Si DB (back bonds: 2 Si, 1 O) + F near the HfO2/Si(001) interface, 0.6 Å into the silicon from its lower (001) interface with HfO2 (interface 2); HSE06 (remark: one site in one model; the site was built around H, so may be tight; a lower structure may be missing; not checked against measurements); binding energy (positive if bound) relative to interstitial F 7.9 Å into the Si (Fermi level at the VBM of Si): 2.62 eV; binding energy (positive if bound) relative to interstitial F 7.9 Å into the Si (Fermi level at mid-gap of Si): 3.50 eV; binding energy (positive if bound) relative to interstitial F 7.9 Å into the Si (Fermi level at the CBM of Si): 3.43 eV